{"compound": "lone hafnium adatom on suspended monolayer graphene with a single C vacancy whose 3 bordering atoms are all nitrogen substitutionals", "method": "r2SCAN+rVV10", "remark": "this method missed its lab check", "adsorption energy at the most stable site, relative to the isolated atom (positive = bound) [eV]": 6.67, "energy at the top of the pass-through barrier, relative to the atom far from the sheet [eV]": -4.79, "energy relative to bulk Hf at its deepest site [eV]": 0.02, "energy at the through-sheet saddle point with respect to bulk hafnium [eV]": 1.89, "energy of the lowest-energy site referenced to the adatom on the pristine sheet [eV]": -5.03, "energy difference between the penetration transition state and an adatom on the pristine sheet, positive if the transition state is higher [eV]": -3.15}
{"compound": "wurtzite gallium(III) nitride", "space_group": "No. 186", "system": "point defect Li_Ga", "method": "r2SCAN with HSE06 band edges", "remark": "a further charge may be stable", "highest thermodynamically stable charge state [e]": 0.00, "lowest stable charge state [e]": -2}
{"compound": "hydroxylated α-Al2O3(0001) slab with 15.3 bridging OH per nm² of surface", "system": "ordered monolayer of the aminosilane C16H21NSi (O-H* + R-SiMe2(NMe2) → O-SiMe2R* + HNMe2, R = biphenyl-4-yl)", "method": "r2SCAN+rVV10 on rev-vdW-DF2 geometries", "remark": "this kind of calculation missed its lab check; at one density or more, includes a rearrangement of the surface", "most favourable monolayer density in terms of energy per molecule (of 2.04, 2.56 and 3.41) [molecules/nm²]": 2.04}
{"compound": "the gas-phase dissociative electron attachment e⁻ + TaHCl2 → TaHCl + Cl⁻", "method": "CCSD(T)//ωB97X-D3(BJ)", "remark": "not checked against measurements; a ground state's spin is unsure", "E_th (thermochemical, 0 K) [eV]": 1.75}
{"compound": "interstitial H2 molecule in amorphous In-Ga-Zn oxide (In:Ga:Zn = 1:3:6)", "system": "averaged over void-adjacent sites", "method": "HSE06 + transition-state theory with r2SCAN prefactors", "remark": "a learned potential made the glass; not checked against measurements", "lg of the lowest-barrier H2 → metal–H + hydroxyl rate in s⁻¹, 0 charge state, 100 °C": 5.5, "lg of the lowest-barrier H2 → metal–H + hydroxyl rate in s⁻¹, 0 charge state, 250 °C": 7.2, "lg of the lowest-barrier H2 → metal–H + hydroxyl rate in s⁻¹, 0 charge state, 400 °C": 8.2}
{"compound": "amorphous InGaZnO4 of low density (5.24 g/cm³)", "system": "metal with a share of the trapped electrons at interstitial H (charge -1; with two electrons trapped on metals)", "method": "r2SCAN ΔSCF", "remark": "not checked against measurements; a learned potential made the glass; without the cell's charged background, about 0.2 eV higher per unit of positive charge; some sites may ionize in a larger cell; most sites include a lasting rearrangement of the glass; most sites are probably less stable than at charge +1", "mean Zn 2p core-level binding-energy shift over 4 Zn sites (relative to the Zn mean in the defect-free film) [eV]": 0.12, "min. ΔBE(Zn 2p) (4 Zn sites, vs. mean Zn BE of the defect-free film) [eV]": -0.19, "XPS binding-energy shift of Zn 2p from the zinc average in the defect-free film (highest value among 4 sites where the probed atom is Zn) [eV]": 0.64}
{"compound": "Li–Tc pair (neutral atoms, isolated)", "system": "most stable electronic state found, E = 0 for the dissociated atoms", "method": "scalar-relativistic ωB97M-V", "remark": "not checked against measurements", "interaction potential at an internuclear distance of 0.35 Å [eV]": 798.0, "interaction potential at an internuclear distance of 0.4 Å [eV]": 565.0, "interaction potential at an internuclear distance of 0.45 Å [eV]": 406.9, "interaction potential at an internuclear distance of 0.5 Å [eV]": 298.7, "interaction potential at an internuclear distance of 0.6 Å [eV]": 170.0, "interaction potential at an internuclear distance of 0.7 Å [eV]": 102.3}
{"compound": "an O vacancy near the interface of amorphous Al2O3 on amorphous In3GaZn2O8", "system": "1.3 Å into the amorphous In3GaZn2O8 from interface 1, total charge 0, reaction: the O vacancy + H2 → 2 H on its cations", "method": "RPBE", "remark": "one path at one site in one model; not checked against measurements", "initial-state energy, E_IS, with the lone neutral site and H2 in the gas phase as the energy zero [eV]": 0.69, "E_TS relative to neutral site + H2(g) [eV]": 1.36, "relative energy of the final state (zero: separated neutral site and H2 gas molecule) [eV]": 0.32}
{"compound": "silicon carbide", "space_group": "No. 186", "system": "4H phase", "method": "r2SCAN meta-GGA", "unit cell dimension a [Å]": 3.076, "lattice parameter c [Å]": 10.073}
{"compound": "the aqueous cleavage of the Si-N bond of Si(NH2)2F-NHSiH3 (a cluster model of silicon nitride) by F⁻", "system": "2 further explicit waters, etchant at 1 mol/L, a second alternative to the lowest path found, associative path", "method": "LC-ωPBE-D3(BJ)/SMD//B3LYP-D4", "remark": "this method missed its lab check; ωB97M-V's Si-N barriers are far below those from measured etch rates", "overall free-energy barrier ΔG‡ (25 °C, largest climb from the reactants or any earlier minimum) [kJ mol⁻¹]": 80.9}
{"compound": "zinc blende Zn0.67Mg0.33O with uncompensated vacancies on 6.25% of the O sites", "system": "stress-free, one quasi-random Zn32Mg16O45 cell", "method": "DFT-LDA", "remark": "the same calculation in HSE06 missed its lab check", "computed band-gap energy (counting any defect levels) [eV]": 1.72}
{"compound": "gaseous methylamine (MeNH2)", "system": "N atom (bonded to 2 H and C), isolated molecule", "method": "r2SCAN ΔSCF on r2SCAN+rVV10 geometries", "N 1s core-electron binding energy (CEBE) relative to vacuum after calibration to a single measured line [eV]": 405.10, "N 1s chemical shift referenced to the nitrogen atom bonded to 3 H in the free NH3 molecule [eV]": -0.42, "initial-state contribution to the N 1s core-level shift relative to N bonded to 3 H in gas-phase NH3 [eV]": 0.04, "N 1s core-level shift minus its initial-state part, relative to N bonded to 3 H in gas-phase NH3 [eV]": -0.46}